DFT results

## ordered HgSe0.8S0.2 (space group No. 160), (11-20) surface
the study of adsorption in HSE06+D4 (starting from r²SCAN+rVV10's structures) results
remark: at this coverage
hydrogen adsorption energy E_ads at the HSE06-D4 level: 0.40 eV

## Pt8PTe7 (space group Cm), (001) surface
the study of adsorption in HSE06+D4 (starting from r²SCAN's structures) results
hydrogen adsorption energy E_ads at the HSE06-D4 level: -0.32 eV